Calculations on Sr substituting for Ca in CaCo2As2 in Cmme (1 in 6) with PBEsol+DMFT yield a maximum dynamically screened moment of a d shell in the paramagnetic state of 0.396 μB and a maximum instantaneous local moment of a d shell of 1.451 μB.
Calculations on Mn23C6 in Fm-3m with PBEsol+DMFT yield a maximum dynamically screened moment of a d shell in the paramagnetic state of 1.103 μB and a maximum instantaneous local moment of a d shell of 2.302 μB.
With PBEsol+DMFT, we obtain for the Cr-Ir-Rh compound CrIr2Rh in P4/mmm a maximum dynamically screened moment of a d shell in the paramagnetic state of 1.248 μB and a maximum instantaneous local moment of a d shell of 2.395 μB.
Calculations on Ni5SiAs in P4/mmm with PBEsol+DMFT yield a maximum dynamically screened moment of a d shell in the paramagnetic state of 0.061 μB and a maximum instantaneous local moment of a d shell of 0.998 μB.
Calculations on substitutional Mg on the In site in In2MnTeO8 in Cmmm (1 out of 4) with PBEsol+DMFT yield a maximum dynamically screened moment of a d shell in the paramagnetic state of 2.971 μB and a maximum instantaneous local moment of a d shell of 3.185 μB.
With PBEsol+DMFT, we obtain for substitutional Zr on the Ta site in TaCrGaC (tantalum chromium gallium carbide) in P-6m2 (1 out of 8) a maximum dynamically screened moment of a d shell in the paramagnetic state of 0.735 μB and a maximum instantaneous local moment of a d shell of 2.111 μB.
Calculations on a (0 0 1) slab of ScCr2Te4 (scandium chromium telluride) in C2/m (12.2 Å thin film) with PBEsol+DMFT yield a maximum dynamically screened moment of a d shell in the paramagnetic state of 4.361 μB and a maximum instantaneous local moment of a d shell of 4.441 μB.
With PBEsol+DMFT, we obtain for the (100) surface of MnCu4S5 in I-4 (8.1 Å film) a maximum dynamically screened moment of a d shell in the paramagnetic state of 1.065 μB, a maximum instantaneous local moment of a d shell of 2.175 μB and a quasiparticle mass renormalization of 1.936.
Calculations on Zn substituting for Ga (2-fold site) in FeGa5 in I4/mcm (1 in 20) with PBEsol+DMFT yield a maximum dynamically screened moment of a d shell in the paramagnetic state of 0.611 μB and a maximum instantaneous local moment of a d shell of 1.776 μB.
Calculations on substitutional Rh on the Fe site in Co-Fe compound CoFe in Pm-3m (1 out of 16) with PBEsol+DMFT yield a maximum dynamically screened moment of a d shell in the paramagnetic state of 2.354 μB and a maximum instantaneous local moment of a d shell of 2.640 μB.
Calculations on L12 CrNi3 with PBEsol+DMFT yield a maximum dynamically screened moment of a d shell in the paramagnetic state of 2.776 μB and a maximum instantaneous local moment of a d shell of 3.256 μB.
With PBEsol+DMFT, we obtain for NiNbP2 (nickel niobium phosphide) in P6_3/mmc a maximum dynamically screened moment of a d shell in the paramagnetic state of 0.034 μB and a maximum instantaneous local moment of a d shell of 1.711 μB.